Calculated properties

compound  space group  system  functional  result
NbPdGa  I4mm  (110) surface, 8.2 Å film  r2SCAN  N(E) within ~0.2 eV of EF 0.633 states/eV per atom
In₂GaTe₂Se (100) surface  Imm2, no. 44  6.3 Å thick film  HSE06  calculated band-gap energy 0.0 eV